{"formula": "BaSr2O3(10-10) surface", "sg": "P-3m1, No. 164", "case": "6.4 Å film", "xc": "DFT-PBEsol", "electron affinity χ [eV]": 1.15}
{"formula": "CsKPdCl4", "sg": "Imma", "xc": "DFT (r2SCAN)", "remark": "doubtful: it includes the strain energy of another functional's geometry", "formation energy [eV atom⁻¹]": -1.61}
{"formula": "OsRhAl2", "sg": "Fm-3m", "case": "(110) surface, 4.2 Å film", "xc": "DFT-PBE", "remark": "doubtful: it includes the strain energy of another functional's geometry", "surface formation energy [J/m^2]": 2.36}
{"formula": "orthorhombic SnSe", "sg": "Pnma, No. 62", "case": "2D slab, 2 layers", "xc": "optB88-vdW", "remark": "doubtful", "cleavage energy [J/m^2]": 0.46}
{"formula": "Al2GaB3P6", "sg": "Cm, No. 8", "xc": "PET-MAD-S 1.6+D3(BJ) (machine-learned potential)", "longitudinal sound speed in the polycrystalline material [km s⁻¹]": 8.254, "speed of sound (shear waves, polycrystal) [km s⁻¹]": 5.057, "Debye temperature derived from elastic moduli [K]": 664.9}
{"formula": "MnCoBiSb3", "sg": "Pm, No. 6", "xc": "SevenNet-l3i5 (machine-learned potential)", "formation energy [eV atom⁻¹]": -0.05}
{"formula": "IrCo6", "sg": "R-3", "case": "(10-11) surface, 4.2 Å film", "xc": "PET-OMat-S (machine-learned potential)", "surface formation energy [J/m^2]": 2.56}
{"formula": "MoO2", "case": "(100) surface slab, about 9 Å thick", "xc": "PW91", "calculated E_gap [eV]": 0.00}
{"formula": "CdZnSe2", "sg": "Cm", "case": "(010) surface, 8.3 Å film", "xc": "DFT (LDA)", "remark": "doubtful: it includes the strain energy of another functional's geometry", "surface formation energy [J/m^2]": 0.47}
{"formula": "Ca2NCl", "sg": "R-3m, No. 166", "xc": "PET-MAD-S 1.6 (machine-learned potential)", "atomic volume [A^3/atom]": 19.0}
{"formula": "AlB2-type TiB2", "case": "Sc_Ti center, 1 in 8", "xc": "DFT-PBEsol", "substitution energy E_sub [eV]": 0.72}
{"formula": "AuNiSb2(11-20) surface", "sg": "P-3m1, No. 164", "case": "8.4 Å film", "xc": "PET-OMat-S (machine-learned potential)", "surface formation energy [J/m^2]": 0.63}